With WC, we obtain for a Sc-for-Zr substitution (ScZr) in ZrSnS4 in P21 (1 of 4 replaced) (remark: doubtful: it includes the strain energy of another functional's geometry) a substitution energy E_sub of 0.55 eV.

Calculations on a Ga-for-Al substitution (GaAl) (6-fold site) in Pt2Al3 in P-3m1 (1 of 27 replaced) with PET-MAD-S 1.6 (machine-learned potential) yield a substitution energy E_sub of 0.77 eV.

With r2SCAN meta-GGA, we obtain for a Ni-for-Co substitution (NiCo) in Ca2CoC2N2 in C2/c (1 of 4 replaced) a substitution energy E_sub of 0.26 eV.

With SevenNet-0 (machine-learned potential), we obtain for a Br-for-Te substitution (BrTe) (site 4 of 4) in ordered ZnSe0.5Te0.5 in P3m1 (1 of 12 replaced) a substitution energy E_sub of -0.47 eV.

With PET-MAD-S 1.6 (machine-learned potential), we obtain for a P-for-C substitution (PC) (next to 1 Cr and 5 Mo) in Mo5CrC6 in Imm2 (1 of 12 replaced) a substitution energy E_sub of 0.45 eV.

Calculations on a F-for-O substitution (FO) (site 2 of 2) in NaFeO2 in Pc (1 of 16 replaced) with HSE06 hybrid DFT yield a substitution energy E_sub of -0.54 eV.

Calculations on Bi substituting for Si in Y2Pd5Si2 in P4/mmm (1 in 8) with MACE-MPA-0 (machine-learned potential) yield a substitution energy E_sub of 1.87 eV.

Calculations on Y substituting for La in LaIr2Al3 in P6/mmm (1 in 6) with MACE-MPA-0 (machine-learned potential) yield a substitution energy E_sub of -0.19 eV.

Calculations on a Zn-for-Pt substitution (ZnPt) in L12 Pt3In (1 of 24 replaced) with DFT (PBEsol) yield a substitution energy E_sub of -0.57 eV.

Calculations on a Cd-for-Al substitution (CdAl) (site 4 of 5) in Ti4CuAl5 in P3m1 (1 of 20 replaced) with BEEF-vdW yield a substitution energy E_sub of 1.02 eV.

With r2SCAN meta-GGA, we obtain for a Zn-for-Ti substitution (ZnTi) in Ti2AlC MAX phase in P63/mmc (1 of 16 replaced) a substitution energy E_sub of 3.26 eV.

Calculations on Cl substituting for F (next to 1 Sn) in Rb2PbSnF6 in R3 (1 in 24) with SevenNet-l3i5+D3(BJ) (machine-learned potential) yield a substitution energy E_sub of 1.74 eV.

With DFT-LDA, we obtain for a Mo-for-Bi substitution (MoBi) in Pd2BiTe3 in P-3m1 (1 of 6 replaced) (remark: doubtful: it includes the strain energy of another functional's geometry) a substitution energy E_sub of 3.37 eV.

Calculations on Zr substituting for Ti (13-fold site) in Ti9In3O2 in P-3m1 (1 in 18) with r²SCAN+SOC yield a substitution energy E_sub of 0.10 eV.

With DFT-LDA, we obtain for a Bi-for-Sb substitution (BiSb) in Sn2Sb2Te5 in P-3m1 (1 of 8 replaced) (remark: doubtful: it includes the strain energy of another functional's geometry) a substitution energy E_sub of -0.25 eV.

With HSE06 hybrid DFT, we obtain for a Zn-for-Al substitution (ZnAl) (site 2 of 5) in In2Al5As7 in Cm (1 of 15 replaced) (remark: doubtful: it includes the strain energy of another functional's geometry) a substitution energy E_sub of 1.57 eV.